substitutional chlorine impurity (Cl_O) in low-density (5.24 g cm⁻³) amorphous InGaZnO4, at an O site originally bonded to Zn at 1.99 Å, Zn at 2.00 Å, In at 2.05 Å, In at 2.16 Å, Fermi level at the conduction band minimum, against ½Cl2 and ½O2 by HSE06 hybrid DFT (remark: a learned potential made the glass; not checked against measurements; one site in one model; the ion has left its site, so it's more like an interstitial near a neutral vacancy) -> formation energy (charge -1) 2.71 eV
amorphous-SiO2/β-Ga2O3(-201) stack, O atom (bonded to 2 Si at 1.62 to 1.64 Å with an angle of 154°; 6.2 Å into the amorphous SiO2 from the interface) in a stack by PBEsol ΔSCF on HSE06 geometries (remark: atoms' shifts narrowly missed their lab check; one small model of the interface; includes this model's interface dipole) -> core-level O 1s binding-energy shift (relative to the mean line inside the β-Ga2O3) 1.53 eV, initial-state part of the O 1s shift (relative to the mean line inside the β-Ga2O3) 0.05 eV, final-state (screening) part of the O 1s shift (relative to the mean line inside the β-Ga2O3) 1.48 eV
SiOCH-like methylated a-SiO2 (2.8 Si-CH3/nm², 1.4 OH/nm²) after MoOF4 has reacted with surface O-H to give surface O-MoOF3 and release HF, reaction MoOF3* + H2 → MoHOF2* + HF, 1.45 nm² cell, gas at 10 Pa by transition-state theory on rev-vdW-DF2//r²SCAN+rVV10 (remark: not checked against measurements; one patch of a glass that a learned potential made; the reference surface relaxed to a lower form; the slab may have a lower form) -> log10 of the net rate per site in s⁻¹, ignoring competing reactions (150 °C) -15.0, log10 of the net rate per site in s⁻¹, ignoring competing reactions (250 °C) -11.6, log10 of the net rate per site in s⁻¹, ignoring competing reactions (350 °C) -9.4, log10 of the net rate per site in s⁻¹, ignoring competing reactions (450 °C) -7.7
loss of one Cl atom from adsorbed AlH2Cl to the Al/Ir-terminated IrAl(110) surface, leaving AlH2* and Cl* by rev-vdW-DF2 (remark: this method missed its lab check) -> energy of the transition state relative to the gas-phase reactant -2.76 eV
SiI2/CoSi2(110) with mixed Co/Si termination by RPBE//rev-vdW-DF2 (remark: the same calculation in rev-vdW-DF2 missed its lab check on binding energies; an adsorbate has partly split) -> harmonic free energy of adsorption at 10 Pa (200 °C) -0.32 eV, harmonic free energy of adsorption at 10 Pa (300 °C) -0.05 eV, harmonic free energy of adsorption at 10 Pa (400 °C) 0.21 eV
Ta2N (ditantalum nitride) (P-31m, no. 162), interstitial H diffusion, no tunneling, in the fastest direction, within the (001) plane, under 1 bar of H2, as if the solution stayed dilute and no compound formed by RPBE + harmonic transition-state theory on rescaled r²SCAN geometries and vibrations (remark: not checked against measurements; reaching this path from the most stable site may cost more) -> log10 of the permeability in atoms/(m s) (100 °C) 6.3, log10 of the permeability in atoms/(m s) (400 °C) 11.9, log10 of the permeability in atoms/(m s) (800 °C) 14.4
N adatom on free-standing monolayer 2H-WS2 by r²SCAN+rVV10 (remark: the same atoms are lower as another defect; such values missed their lab check) -> transition level above valence band (+1/0) 0.14 eV, transition level below conduction band (+1/0) 1.83 eV, transition level relative to the vacuum level (+1/0) -5.81 eV, transition level above valence band (0/-1) 1.34 eV, transition level below conduction band (0/-1) 0.63 eV, transition level relative to the vacuum level (0/-1) -4.61 eV
gaseous AlH2F⁻, doublet, anion of: fluorodihydridoaluminium by ωB97X-D3(BJ) -> harmonic wavenumber (mode 1 of 6 in ascending order) 554 cm-1, harmonic wavenumber (mode 2 of 6 in ascending order) 634 cm-1, harmonic wavenumber (mode 3 of 6 in ascending order) 666 cm-1, harmonic wavenumber (mode 4 of 6 in ascending order) 749 cm-1, harmonic wavenumber (mode 5 of 6 in ascending order) 1679 cm-1, harmonic wavenumber (mode 6 of 6 in ascending order) 1690 cm-1
Ge (germanium), Mg interstitial by r²SCAN with HSE06 band edges + a hydrogenic model with r²SCAN's band mass (remark: an unsure finite-size correction; a lower state may be missing; spin-orbit coupling matters here, and is left out; too shallow, from the light mass at Γ; this method missed its lab check) -> transition level above valence band (+2/+1) 0.75 eV, transition level below conduction band (+2/+1) 0.01 eV, transition level above valence band (+1/0) 0.76 eV, transition level below conduction band (+1/0) 0.00 eV
gas-phase dissociation Mo(vinyl)F5⁺ (rearranged) → Mo(vinyl)F4 + F⁺ by ωB97M-V//ωB97X-D3(BJ) (remark: not checked against measurements) -> dissociation energy at 0 K 12.26 eV
O_1 on Ir(111) by transition-state theory on r²SCAN+rVV10 (remark: this method missed its lab check on barriers) -> rate per path of hopping in the easiest direction (25 °C) 1400 s⁻¹, rate per path of hopping in the easiest direction (100 °C) 140000 s⁻¹, rate per path of hopping in the easiest direction (250 °C) 2.4e+07 s⁻¹, rate per path of hopping in the easiest direction (400 °C) 4.3e+08 s⁻¹
zinc-blende Ge0.5Si0.5, vanadium dopant on a Ge site, ordered model, charge -1, 2 unpaired electrons, no free-carrier scattering by HSE06 (partly with r²SCAN force constants) + T-matrix and Boltzmann transport (remark: the same calculation in r2SCAN missed its lab check on dopants that give free carriers; leaves out scattering by the defect's spin or reorientation; from a small supercell, whose images affect the defect strongly; the real, disordered material conducts heat much less well) -> lattice thermal conductivity at 300 K (1e17 defects/cm³) 132 W/(m K), lattice thermal conductivity at 300 K (1e18 defects/cm³) 129 W/(m K), lattice thermal conductivity at 300 K (1e19 defects/cm³) 107 W/(m K), lattice thermal conductivity at 300 K (1e20 defects/cm³) 55.1 W/(m K), lattice thermal conductivity at 300 K (1e21 defects/cm³) 19.7 W/(m K)
reactant complex (RC) for the insertion reaction MoO2F2 + SiCl2 → MoO2(SiCl2F)F in the gas phase, singlet by PW6B95-D3(BJ)//ωB97X-D3(BJ) (remark: not checked against measurements) -> enthalpy at 298 K relative to the separated reactants -54.2 kJ/mol
Si–Si scission in SiH2(SiH3)-SiH3 (Si cluster model) by HO2⁻ in water without O–O scission, 3 further explicit waters, etchant at 1 mol/L, associative path by PBE0-D3(BJ)/SMD//B3LYP-D4 (remark: this method missed its lab check; no saddle was found, so a constrained structure stands in for it) -> Gibbs energy of the second transition state relative to the separated reactants (Si-Si breaks, 25 °C) 73.8 kJ/mol
monoclinic HfO2 (P21/c), N on O's site, on the O site with 3 Hf neighbours at a mean 2.08 Å, net spin 1 μB at charge 0 and 0 μB at charge -1, in a metastable form at charge -1 by HISS (remark: one charge is never the lowest (negative U); the host also self-traps holes; such barriers missed their lab check, and real ones can be far lower) -> classical capture barrier from the configuration-coordinate curves (hole capture at charge -1) 0.52 eV, Marcus capture barrier (hole capture at charge -1) 0.49 eV
reaction W(CO)2(g) → W(CO)(g) + CO(g) by B2GP-PLYP-D3(BJ)//ωB97X-D3(BJ) (remark: not checked against measurements; a ground state's spin is unsure) -> bond dissociation energy at 0 K 2.58 eV
C2H2 on Mo(111) by detailed balance with unit sticking on optB88-vdW//rev-vdW-DF2 (remark: the same calculation in rev-vdW-DF2 missed its lab check on binding energies) -> log10 of the desorption rate constant in s⁻¹ (200 °C) -17.5, log10 of the desorption rate constant in s⁻¹ (300 °C) -11.5, log10 of the desorption rate constant in s⁻¹ (400 °C) -7.3
dissociative (e,2e) ionization of gas-phase BF3(NH3) to NH3⁺ and neutral BF3 by r²SCAN-D4//ωB97X-D3(BJ) (remark: not checked against measurements) -> thermochemical threshold energy at 0 K 10.80 eV
MoS2 nanosheet one layer thick, carrying 8.6 Cl adatoms per square nanometre, 1.40 nm² cell by HSE06//r²SCAN+rVV10 (remark: a rebuilt layer, which a real surface needn't reach) -> shift of the vacuum level from the unmodified surface (against the potential deep in the slab) 1.71 eV
adsorbed AlCl3 on the NH-terminated TiN(111) surface, with NH groups occupying all of the next N positions, coverage 1.08 per nm², intact by rev-vdW-DF2 (remark: an idealized termination; a bond of the surface opens) -> shortest bond from adsorbate Al to surface N 1.87 Å
I⁻ production by DEA to gas-phase RuI(CO) with Ru(CO) as the neutral fragment by B2GP-PLYP-D3(BJ)//ωB97X-D3(BJ) (remark: not checked against measurements; a ground state's spin is unsure) -> thermochemical threshold energy at 0 K -0.52 eV
splitting of Al(CH3)ClF* into AlClF* and CH3* on the Al3Ti(110) surface with aluminum as the outermost layer by harmonic transition-state theory on RPBE//rev-vdW-DF2 -> log10 of the forward rate constant in s⁻¹ (200 °C) 8.0, log10 of the forward rate constant in s⁻¹ (300 °C) 8.7, log10 of the forward rate constant in s⁻¹ (400 °C) 9.2, log10 of the backward rate constant in s⁻¹ (300 °C, per site at unit coverages) 11.0, log10 of the reaction probability per collision from the gas (300 °C) -0.2
zinc-blende GaAs (F-43m), interstitial Ti, in its lowest form at each charge by DD-r²SCAN -> isotropic principal value of the elastic dipole (positive if it expands the crystal) (charge +1, Fermi level at the valence band top) 6.2 eV
reaction Ni(CH2CHCH2)(Cp)* + H* → Ni(Cp)* + CH3CHCH2* on Ni(111) by optB88-vdW//rev-vdW-DF2 (remark: the same calculation in rev-vdW-DF2 missed its lab check; the path may rise further; a much lower path may exist; only an estimate, as no saddle converged) -> activation barrier from the separately adsorbed reactants 1.21 eV
Zn-Si co-doped wurtzite GaN with 8.33% Zn and 8.33% Si on the cation sites, (0001) film at -2% biaxial strain, one quasi-random Ga40Zn4Si4N48 cell, single domain by DFT (PBEsol) (remark: not checked against measurements) -> elastic constant C11 372 GPa, elastic constant C12 157 GPa, elastic constant C13 104 GPa, elastic constant C33 415 GPa, elastic constant C44 86 GPa
gaseous Ca(allyl)2, name: bis(allyl)calcium by ωB97M-V//ωB97X-D3(BJ) (remark: not checked against measurements) -> vertical ionization energy 7.33 eV, adiabatic ionization energy 6.79 eV, adiabatic electron affinity 0.16 eV, anion vertical detachment energy 0.44 eV
gas-phase dissociation GaCl(OiPr)⁺ → GaCl + OiPr⁺ (rearranged) by ωB97M-V//ωB97X-D3(BJ) (remark: not checked against measurements; the ion is at best metastable) -> dissociation energy at 0 K -0.43 eV
reaction SiHCl* → SiCl* + H* on Si-terminated ZrSi2(021) (axes c < a < b) by optB88-vdW//rev-vdW-DF2 (remark: not checked against measurements) -> reaction energy (each species adsorbed separately) -0.53 eV
pristine (0001) facet of α-phase Al2O3, surface O atom (bonded to Al, and to Mo of the adsorbate; 0.7 Å above the adsorbate-free surface's top heavy atom) beside intact adsorbed MoF6, coverage 0.73 per nm² by r²SCAN ΔSCF on r²SCAN+rVV10 geometries (remark: its lab check passed, but had no case like this; partly dissociated, with a bond stretched by over 18%; at best metastable, as a reacted form is lower; a bond of the surface opens; less sure, as electrons probably drifted into a level that the hole pulls down) -> core-level O 1s binding energy (from the vacuum level of the adsorbate-free surface, calibrated to one measured line) 537.06 eV, core-level O 1s binding-energy shift (relative to the substrate's own line) 1.72 eV, final-state (screening) part of the O 1s shift (relative to the substrate's own line) -0.87 eV
elementary step cyclo[C(CH(CH3)2)CH2CH2CH(CH3)CH2CH2]* -> cyclo[C(CH(CH3)2)CH2CH2CH(CH3)CH2CH]* + H* on the Ru(10-11) surface by harmonic transition-state theory on r²SCAN+rVV10//rev-vdW-DF2 (remark: the same calculation in rev-vdW-DF2 missed its lab check on barriers) -> log10 of the forward rate constant in s⁻¹ (200 °C) 13.0, log10 of the forward rate constant in s⁻¹ (300 °C) 13.0, log10 of the forward rate constant in s⁻¹ (400 °C) 13.1, log10 of the backward rate constant in s⁻¹ (300 °C, per site at unit coverages) 4.8
gas-phase bond fission of HfHCl yielding HfH + Cl by B2GP-PLYP-D3(BJ)//ωB97X-D3(BJ) (remark: not checked against measurements) -> bond dissociation energy at 0 K 5.21 eV
GaN (gallium nitride), interstitial Cr diffusion, path: the lowest for long-range travel within one plane, charge +3 by r2SCAN meta-GGA (remark: the supercell may bias an open shell's anisotropy; not checked against measurements) -> slope of the migration barrier with tensile biaxial strain in the (001) plane -50 meV/%, slope of the migration barrier with tensile strain under uniaxial stress along [100] (minimum over orientations) -45 meV/%, slope of the migration barrier with tensile strain under uniaxial stress along [100] (maximum over orientations) 20 meV/%